Calculated properties

| crystal | system | theory | result |
|---|---|---|---|
| fourth transition state in the aqueous cleavage of the Si-O bond of SiF3-OSiH3 (a cluster model of SiO2) by HCl | 3 further explicit waters, etchant at 1 mol/L, its parts already together, associative path; at this point: Si-O breaks and H transfer | ωB97M-V/SMD//B3LYP-D4 | WBI of the Si–O bond to the leaving group 0.07; IAO partial charge of the central Si 1.89 e; charge of the departing O atom in the intrinsic atomic orbital basis -0.90 e |
| SiH2(OH)-OSiH3(aq) | reactant, before attack at the bond written as a dash | ωB97M-V/SMD//B3LYP-D4 | WBI of the Si–O bond to the leaving group 0.73; IAO partial charge of the central Si 1.41 e; charge of the departing O atom in the intrinsic atomic orbital basis -1.02 e; energy of the highest occupied molecular orbital -10.910 eV; LUMO energy (may be a diffuse state) 0.917 eV |